First-principles data

Task: estimate the DFT (r2SCAN) result for Al4Pt2PbO11 (P63mc).
Answer: bulk modulus B0 179 GPa

Task: estimate the r2SCAN+rVV10 result for HgCs2GeTe4 (C2/c).
Answer: bulk modulus B0 18 GPa

Task: estimate the DFT (r2SCAN) result for Ti4Sr4O11 (P4/mmm).
Answer: bulk modulus B0 173 GPa

Task: estimate the r2SCAN+rVV10 result for Ho2Te3 (Fddd).
Answer: bulk modulus B0 37 GPa